Calculated properties

According to r²SCAN+rVV10, the reaction Si-O + H2O → Si-OH + H-O of one molecule with one Si-O bond in compacted SiO2 glass (transition structure for scission of a representative 1.62 Å bond in a 137° Si–O–Si bridge, target Si bound to 4 O, departing O to 2 Si) (remark: the glass is a bond-switching model; the attacked bond doesn't fully break) has an atoms-in-molecules (AIM) charge on the Si undergoing attack of 3.26 e, a Bader charge of the leaving oxygen of -1.51 e, an AIM charge on the oxygen atom from the reactant molecule of -1.42 e and a Bader charge q(H) of the transferred atom of 0.69 e. At the r²SCAN+rVV10 level, the reaction Si-CH3 + CH3OH → Si-OCH3 + CH4 of one molecule with one Si-CH3 bond in hydrogenated amorphous silicon carbonitride (SiCN:H) with 39% H (modelled as Si36N22C28H54) (at one 1.86 Å bond picked for a low transition state, with the attacked Si bonded to 2 N and 2 C, and the leaving C to 3 H and 1 Si at angles of 110°, 111° and 112° to the bond, with the molecule beside it, before it reacts) (remark: the glass is a bond-switching model) shows an atoms-in-molecules (AIM) charge on the Si undergoing attack of 2.96 e, a Bader charge of the leaving carbon of -0.77 e, an AIM charge on the oxygen atom from the reactant molecule of -1.17 e and a Bader charge q(H) of the transferred atom of 0.61 e.